| Compound | Symmetry | Case | Theory | Remark | Result |
|---|---|---|---|---|---|
| Zr(NMe2)4 adsorbed on bare Ge(100), with buckled dimers (p(2×2)) | - | coverage 0.78 per nm², intact | r2SCAN+rVV10 | - | adsorption-induced deformation energy of the surface 0.56 eV; adsorbate deformation energy 2.36 eV; interaction energy of the deformed adsorbate and surface -5.98 eV; non-local van der Waals contribution to the adsorption energy -0.89 eV |
| orthorhombic Ca3Al2Ge2 | Immm, #71 | r2SCAN-optimized geometry with lattice parameters a < b < c | r2SCAN + Boltzmann transport with a constant relaxation time | this method missed its lab check on Hall coefficients for a constant mean free path; a component's sign depends on the scattering that is assumed; so anisotropic that a polycrystal's value can lie far from the mean | ordinary RH (B ∥ a, B → 0, 295 K) 3.16 ×10⁻¹⁰ m³/C; ordinary low-field Hall coefficient RH for B ∥ b at 295 K (negative for electrons) -0.870 ×10⁻¹⁰ m³/C; ordinary weak-field Hall coefficient at 295 K with the field along the c axis (negative for electron-like carriers) 4.68 ×10⁻¹⁰ m³/C; ordinary ⟨RH⟩ (295 K, B → 0, orientation average) 2.32 ×10⁻¹⁰ m³/C |
| wz-GaN:Mg,Ti with 25% Mg and 25% Ti as percentages of all cation sites | - | fully relaxed, single Ga24Mg12Ti12N48 SQS, single domain | r2SCAN+rVV10 | not checked against measurements | piezoelectric stress constant e33 1.36 C/m2; piezoelectric stress constant e31 -0.44 C/m2; piezoelectric stress constant e15 -0.21 C/m2; piezoelectric stress constant e31,f of a clamped thin film -1.07 C/m2 |
| initially clean amorphous InGaZnO4 with 12.0 adsorbed H atoms per nm² | - | removal of one surface atom as H2O(g), cell area 1.16 nm² | rev-vdW-DF2//r2SCAN+rVV10 | not checked against measurements; a rebuilt layer, which a real surface needn't reach; an upper bound; one patch of a glass that a learned potential made | lowest-energy removal cost among the sites examined, any ligands taken off the surface 1.23 eV |
| aqueous cleavage of the Si-C bond of Si(OH)3-C≡CH (a cluster model of a low-k film, as made or after a plasma) by OH⁻ | - | 3 additional explicit water molecules, 1 M etchant, associative mechanism | r2SCAN-D4/SMD//B3LYP-D4 | this method missed its lab check | ΔG‡ at 25 °C (maximum rise in G from the reactants or any prior minimum) 60.8 kJ mol⁻¹; log10(k_Eyring/s⁻¹) per bond at 25 °C with 1 mol/L etchant 2.1 |
| 2×1-reconstructed Si(001), otherwise Cl-terminated | - | reaction SiHCl3(g) → SiHCl2* + Cl* (dissociative adsorption) at the two atoms of one dimer (bare Si and bare Si), surface supercell of 2.36 nm² | transition-state theory on rev-vdW-DF2//r2SCAN+rVV10 | r2SCAN+rVV10 missed its lab check on barriers | log10 of the number of barrier crossings per second per free site from the gas at 1 Torr, 400 °C 2.5; log10 of the number of barrier crossings per second per free site from the gas at 1 Torr, 600 °C 2.2; log10 of the number of barrier crossings per second per free site from the gas at 1 Torr, 800 °C 2.1; log10 of the number of barrier crossings per second per free site from the gas at 1 Torr, 1000 °C 2.0; base-10 logarithm of the rate constant (s⁻¹) at 400 °C, with the adsorbed state as the initial state 9.9; base-10 logarithm of the rate constant (s⁻¹) at 600 °C, with the adsorbed state as the initial state 10.4 |
| the gas-phase reaction TeHMe → Te + CH4 | - | - | ωB97M(2)//PBE0-D3(BJ) | not checked against measurements; spin-orbit coupling is treated only roughly | enthalpy change of the reaction at 298 K 61.5 kJ mol⁻¹ |
| amorphous In2O3 | - | O atom (bonded to 4 In; 3.97 Å from the defect) at an O vacancy holding two H (charge 0; as two H on metals; the missing O was bonded to 4 In; nearest metals In at 1.8 Å, In at 2.4 Å, In at 2.5 Å, In at 3.1 Å and In at 3.7 Å) | r²SCAN | such values missed their lab check; a learned potential made the glass | electric quadrupole coupling constant C_Q of the O-17 nucleus 1.64 MHz; η (EFG) 0.04 |